Simulation summary

(100) GaZnCuIr surface (I-4m2, No. 119), 9.5-Å-thick slab
functional: DFT-PBEsol
density of states within about 0.2 eV of the Fermi level: 0.357 states/eV per atom

PdCoCaGe2 (I-4m2, No. 119), Pd_Co (q = 0) center, 25-atom host supercell
functional: hybrid DFT (HSE06)
density of states within about 0.4 eV of the Fermi level: 0.327 states/eV per atom
spin polarisation near the Fermi level: 7.12 %
net spin moment of the cell: 6.87 μB
largest spin moment on one atom: 1.848 μB

(101) PtV8 surface (I4/mmm, No. 139), 11.4-Å-thick slab
functional: hybrid DFT (HSE06)
remark: doubtful: it includes the strain energy of another functional's geometry
surface energy: 2.81 J/m2

BaH2O7Br2 (C2/c)
functional: hybrid DFT (HSE06)
energy of formation: -0.75 eV/atom
experiment: formation enthalpy = -243.84 kcal/mol (298 K)